First-principles data

RPBE gives ZrSnSi<sub>2</sub>O<sub>8</sub> in Cm (remark: doubtful: it includes the strain energy of another functional's geometry) an energy of mixing ΔE<sub>mix</sub> (reference states: ZrSi<sub>3</sub>O<sub>8</sub> and ZrSn<sub>3</sub>O<sub>8</sub>, both in space group Fmm2) of -8.305 meV per atom.